Calculated properties

[r2SCAN+rVV10] trigonal O4 S1 Si1 (space group P3m1): E_form = -1.75 eV per atom